- a free-standing (010) film of 6 cation layers cut from polar orthorhombic (Pca21) Hf0.5Zr0.5O2, polar axis c, Hf and Zr in alternate planes, with 2 H2O taken up on each face per 27 Å² cell: HSE06 on r2SCAN+rVV10 geometries (remark: not checked against measurements; sensitive to the arrangement of H; the k-mesh can miss a band edge) electron affinity averaged over both surfaces 2.30 eV
- free-standing (011) slab of polar orthorhombic (Pca21) ZrO₂ with 8 cation layers, uncapped clean surfaces, c-axis polar: r2SCAN+rVV10 (remark: not checked against measurements; it may have no barrier to the lower form; only metastable; the k-mesh can miss a band edge) electron affinity E_vac − E_C (bulk E_C, surface with positive bound polarization charge) 0.96 eV, bulk-referenced electron affinity (negative polarization face) 2.66 eV